DFT results

An O atom (neighbours Ga at 1.92 Å (which has 4 O), Ga at 1.94 Å (4 O), Ga at 2.02 Å (4 O), Zn at 2.05 Å (4 O); 3.96 Å from the defect) at an O vacancy (charge +2; the missing O was bonded to 2 Ga and 1 Zn; nearest metals Ga at 2.0 Å, Ga at 2.1 Å, Zn at 2.5 Å, Ga at 3.3 Å and Ga at 3.4 Å) in amorphous Ga-Zn oxide (Ga:Zn = 1:1) was studied in LAK on r2SCAN geometries (remark: such values missed their lab check; a learned potential made the glass), where its ¹⁷O quadrupole coupling C_Q (eQV_zz/h) equals -3.06 MHz and its EFG asymmetry parameter η equals 0.17.